| Compound | Symmetry | System | Theory | Remark | Specific surface energy [J/m^2] | experimental value |
|---|---|---|---|---|---|---|
| FePtCu2 | I-4m2, No. 119 | (100) face, 5.5 Å film | r2SCAN+rVV10 | doubtful: it includes the strain energy of another functional's geometry | 2.3 | - |
| ordered Mg0.25Zn0.75Rh | R-3m, No. 166 | (11-20) face, 8.5 Å film | PBEsol | - | 1.9 | - |
| In4GaNAs4 | I-4, No. 82 | (100) face, 4.5 Å film | LDA | doubtful: it includes the strain energy of another functional's geometry | 1.1 | - |
| BaLaTe2 | R-3m | (11-20) surface, 11.6 Å film | r2SCAN+rVV10 | - | 0.8 | - |
| ScGa2AlO6 | C2/c, No. 15 | (001) face, 10.3 Å film | LDA | doubtful: it includes the strain energy of another functional's geometry | 1.6 | - |
| Sc2BiS | R-3m, No. 166 | (11-20) face, 3.8 Å film | HSE06 | doubtful: it includes the strain energy of another functional's geometry | 0.7 | - |
| ScTeSe | Cmcm, No. 63 | (010) face, 7.2 Å film | MACE-MPA-0 (machine-learned potential) | - | 0.5 | - |
| LaRhAsO | P4/nmm | (100) surface, 4.1 Å film | HSE06 | doubtful: it includes the strain energy of another functional's geometry | 1.0 | - |
| ScTaO4 | Pmn21, No. 31 | (010) face, 12.6 Å film | r²SCAN | - | 0.9 | - |
| SrPtPdO6 | P312 | (11-20) surface, 7.8 Å film | r²SCAN | - | 1.4 | - |
| TiNb2Mo | Fm-3m | (110) surface, 4.5 Å film | r2SCAN+SOC | doubtful: it includes the strain energy of another functional's geometry | 2.3 | - |
| Ba4Bi2S | C2/m, No. 12 | (010) face, 9.6 Å film | PET-OMat-S+D3(BJ) (machine-learned potential) | - | 0.6 | - |
| TaPt | P4/nmm | (110) surface, 9.4 Å film | r²SCAN | - | 2.2 | - |
| B2 HfRu | Pm-3m | (110) surface, 18.1 Å film | PBEsol | - | 2.6 | - |
| SrAgAl2Si | Imm2 | (100) surface, 6.3 Å film | r2SCAN+SOC | - | 1.1 | - |
| PtCoGe | P3m1, No. 156 | (11-20) face, 4.0 Å film | HSE06 | doubtful: it includes the strain energy of another functional's geometry | 0.7 | - |
| Zr2AlN | R-3m, No. 166 | (11-20) face, 4.8 Å film | optPBE-vdW | doubtful: it includes the strain energy of another functional's geometry | 1.9 | - |
| CrMnAl2 | P4mm, No. 99 | (110) face, 6.1 Å film | r2SCAN+rVV10 | - | 2.2 | - |
| NbRu5Al4 | P4/mmm, No. 123 | (110) face, 6.4 Å film | PBEsol | - | 2.5 | - |
| WRu3CoSi5 | P4mm, No. 99 | (110) face, 4.1 Å film | SG4 | doubtful: it includes the strain energy of another functional's geometry | 1.9 | - |
| Ru2CoAl2 | I4/mmm | (001) surface, 14.0 Å film | LDA | - | 1.4 | - |
| Y3MnAl3Si2 | P-62m | (10-10) surface, 5.9 Å film | PET-OMat-S (machine-learned potential) | not the ground state | 1.3 | - |
| ZrO2 | C2/m, No. 12 | (010) face, 7.4 Å film | r²SCAN | - | 1.5 | ZrO2 (amorphous): mean surface energy = 0.5 J/m² (surface in air, drop solution calorimetry) |
| HfZrRuRh | F-43m, No. 216 | (110) face, 4.6 Å film | PBEsol | - | 1.9 | - |
| CoNiSi | Pnma, No. 62 | (110) face, 5.9 Å film | HSE03 | doubtful: it includes the strain energy of another functional's geometry | 1.1 | - |
| LaNiGa3 | I-4m2 | (100) surface, 8.4 Å film | HISS+SOC | doubtful: it includes the strain energy of another functional's geometry | 1.1 | - |
| Y3Sc2AlN6 | C2/m, No. 12 | (010) face, 9.8 Å film | r2SCAN+rVV10 | - | 2.5 | - |
| Pd2NiAu | P4/mmm, No. 123 | (110) face, 5.9 Å film | MACE-MPA-0 (machine-learned potential) | - | 1.5 | - |
| Ti2Nb2CN3 | P4mm | (110) surface, 10.8 Å film | rev-vdW-DF2 | doubtful: it includes the strain energy of another functional's geometry | 1.6 | - |
| ordered Mg0.2Cd0.4Hg0.4S | I-4m2, No. 119 | (100) face, 6.2 Å film | LDA | doubtful: it includes the strain energy of another functional's geometry | 0.6 | - |
| Sr2NF | Fd-3m, No. 227 | (001) face, 10.6 Å film | vdW-DF2 | doubtful: it includes the strain energy of another functional's geometry | 0.5 | - |
| ordered Cd0.8Hg0.2Te | Cm, No. 8 | (010) face, 9.2 Å film | Stillinger-Weber (force field) | - | 0.6 | - |